Calculated properties

crystal & space group & system & functional & remark & result \\
\hline
single N-for-O substitution in amorphous-phase InGaZnO$_{4}$ & - & average of 4 substituted O sites with 3 In and 1 Zn neighbors & hybrid DFT (HSE06) & a learned potential made the glass; not checked against measurements, and a related check on crystals missed & (+/-) CTL above the VBM 1.17 eV \\
Cr on W's site beside an adatom of H in free-standing monolayer 2H-WS2 & - & - & rev-vdW-DF2 & such values missed their lab check & (+/0) CTL above the VBM 0.39 eV; (+/0) CTL below the CBM 1.47 eV; vacuum-aligned ε(+1/0) -5.54 eV; (0/-) CTL above the VBM 1.83 eV; (0/-) CTL below the CBM 0.03 eV; vacuum-aligned ε(0/-1) -4.09 eV \\
wurtzite GaN & P6$_{3}$mc & ($\mathrm{H_{i}}$–$\mathrm{O_{N}}$) defect complex, energetically preferred configuration in each charge state & hybrid DFT (HSE06) & the pair may not be bound; not checked against measurements & (2+/0) CTL above the VBM 2.10 eV; pressure coefficient of the (+2/0) transition level relative to the valence band maximum -5 meV/GPa; pressure derivative of the (+2/0) level depth below the conduction-band minimum 43 meV/GPa \\
B4C & Cm & F on C's site, on the 2a site with 4 B neighbours at a mean 1.56 Å & hybrid DFT (HSE06) & the host's gap may be too narrow & (+/-) CTL above the VBM 1.74 eV; (+/-) CTL below the CBM 2.05 eV \\